DFT results

According to r²SCAN+rVV10, CsYO2 (space group R-3m, #166) has a magnetic moment of 0.00 μB/atom.